Calculated properties

At the PBEsol level, a (110) slab of Mn2NbZr in Fm-3m (slab thickness = 4.4 Å) shows a magnetic moment of 0.8 μ_B/atom.
At the PBEsol+SOC level, UOS in P4/nmm shows a magnetic moment of 0.5 μ_B/atom.
At the PBEsol+SOC level, the (100) surface of MnNi3 in I4/mmm (3.5 Å film) (remark: not the ground state) shows a magnetic moment of 1.5 μ_B/atom.
At the PBEsol level, a (101) film of CaCu4Zn4 (about 11 Å thick (on the ordered crystal's own axes), with Mn for the outermost Cu) shows a magnetic moment of 0.3 μ_B/atom.
At the r2SCAN level, a (110) slab of Fe3Mn in P4/mmm (slab thickness = 5.9 Å) shows a magnetic moment of 2.9 μ_B/atom.
At the PBEsol level, MoO2 in Fm-3m shows a magnetic moment of 0.7 μ_B/atom.
According to PBEsol, Ni3CoFe in I4mm has a magnetic moment of 1.2 μ_B/atom.
At the optPBE-vdW level, a (100) slab of Pt2CoCr in I4/mmm (slab thickness = 5.6 Å) (remark: not the ground state) shows a magnetic moment of 1.3 μ_B/atom.
At the HSE06 level, a (100) surface slab of Ni3Fe7 (roughly 13 Å in thickness, a {110} face of the cubic parent, outermost iron substituted with manganese) shows a magnetic moment of 2.4 μ_B/atom.
At the HSE03 level, a (100) slab of AuCo2Zr2 in P4/mbm (slab thickness = 3.4 Å) shows a magnetic moment of 0.2 μ_B/atom.
According to LDA, Hf2ZrV2Se10 in C2/m has a magnetic moment of 0.1 μ_B/atom.
At the r2SCAN+rVV10 level, GaFe8 in I4/mmm shows a magnetic moment of 2.3 μ_B/atom.